* Rh(PF3)2* → Rh(PF3)* + PF3* over RhSi(011) in the MnP structure type (b < a < c), Si-terminated, carrying 12.6 Si/nm², lateral cell area: 1.58 nm²: optB88-vdW//rev-vdW-DF2 (remark: the same calculation in rev-vdW-DF2 missed its lab check on clean surfaces' barriers; the barrier may be too high, as the path starts above the reactants' lowest state; the search may have missed a lower arrangement of the layer) intrinsic activation energy of the surface step, from the adsorbed reactant 0.64 eV, reverse activation barrier from the separately adsorbed products 0.64 eV, coverage-induced shift of the transition-state energy from its clean-surface value, both relative to the gas phase -0.58 eV
* Ca-doped antipolar orthorhombic Pbca Hf0.5Zr0.5O2 with 6.25% Ca on the cation sites and 3.12% charge-compensating O vacancies on the O sites, polar-phase (001) in-plane lattice, ε∥ = +2%, this phase in its lowest-energy epitaxial orientation, single quasirandom Hf15Zr15Ca2O62 supercell: LDA (remark: not checked against measurements) short lattice constant of the pseudocubic cell 4.902 angstrom, median of the three pseudocubic lattice parameters 5.102 angstrom, pseudocubic long-axis length 5.305 angstrom
* tetragonal strontium titanium oxide in I4/mcm, V_Ti, M_tot = 1 μ_B at q = -3, M_tot = 0 μ_B at q = -4: DD-r2SCAN (remark: one charge is never the lowest (negative U); depends on the cell's size; may include a distortion of the host itself; such barriers missed their lab check, and real ones can be far lower) height of the crossing point above the initial-state minimum in the configuration coordinate diagram, electron capture at q = -3 0.21 eV
* bare Ta(110) slab, reacted OH (split into O (on Ta) and H (on Ta)), θ = 0.81 nm⁻²: r2SCAN on r2SCAN+rVV10 geometries (remark: other products may be lower) work function with the adsorbate present 4.77 eV
* wurtzite GaN in P63mc, Re on Ga's site, charge +2, spin 1, about C3v symmetry, nucleus: N with 1 Re at 1.92 Å and 3 Ga at 2.02 to 2.04 Å, 1.92 Å from the atom with the most spin, mean of 3 alike: HSE06 net p-electron spin within the atom's projector augmented-wave sphere 0.029 electrons
* aqueous conversion of [Ir(C6H5N3)(OH)(H2O)4]²⁺ (octahedral, singlet, ligand bound by 1 ring N, protonated at ring N) to [Ir(C6H4N3)(H2O)5]²⁺ (octahedral, singlet, ligand bound by 1 ring N), balanced by liquid water; ligand, in any protonation state: benzotriazole: LC-ωPBE-D3(BJ)/SMD//B3LYP-D4 with no outer waters (remark: not checked against measurements) standard Gibbs free energy change at 25 °C 8.8 kJ/mol
* tetragonal P42/nmc ZrO2 with C occupying 1.56% of anion sites and compensating V_O on 1.56% of O sites, relaxed lattice, Zr32CO62 simulation cell: r²SCAN (remark: not checked against measurements) short lattice constant of the pseudocubic cell 5.103 angstrom, median of the three pseudocubic lattice parameters 5.103 angstrom, pseudocubic long-axis length 5.203 angstrom
* amorphous InGaZnO4 capped with amorphous SiO2 (model no. 2), Zn atom (bonded to 4 O at 1.86 to 2.21 Å; 2.7 Å from the defect's centre; 1.2 Å into the amorphous InGaZnO4 from the interface) at an O vacancy with added N (charge +5; 2.8 Å into the amorphous InGaZnO4 from the interface) in a stack: HSE06 ΔSCF (remark: atoms' shifts narrowly missed their lab check; one small model of the interface; includes a wider rearrangement of the stack; an unsure alignment; atoms move off their sites; the defect has rebonded away from its first site) Zn 2p core-level shift (CLS) referenced to the same atom in the defect-free cell 1.48 eV
* diamond (carbon), (Be_C + S_C) complex, charge 0, atom: Be with 3 C at 1.61 Å and 1 S at 1.76 Å, part of the defect: HSE06 ΔSCF on r2SCAN geometries (remark: such values missed their lab check, which had only other elements; one k-point can split like atoms by about 0.3 eV) Be 1s binding energy minus that of beryllium substituting for carbon in charge state -2 3.25 eV
* decomposition of surface-bound HCOOH to surface-bound HCOO and H on Mo(110) with 1.8 coadsorbed CH2CHCHCH2 per nm², lateral cell area: 1.12 nm²: r2SCAN+rVV10//rev-vdW-DF2 (remark: the same calculation in rev-vdW-DF2 missed its lab check on clean surfaces' barriers; the layer has a lower arrangement that the search missed) intrinsic activation energy of the surface step, from the adsorbed reactant 0.51 eV, reverse activation barrier from the separately adsorbed products 2.14 eV, coverage-induced shift of the transition-state energy from its clean-surface value, both relative to the gas phase -0.03 eV
* bare Re(0001), reaction N2H4 → NH2* + NH2* (dissociative adsorption), 1.05 nm² cell: RPBE//r2SCAN+rVV10 (remark: not checked against measurements) E_ads of the unreacted molecule (negative = bound) -0.69 eV, reaction energy relative to the separated reactants -2.46 eV
* the reaction cyclo[CH2CH2CH2CH2CH]* → cyclo[CH2CH2CH2CHCH]* + H* on Cu(111): r2SCAN+rVV10//rev-vdW-DF2 (remark: not checked against measurements) ΔE of reaction with adsorbates at infinite separation -0.26 eV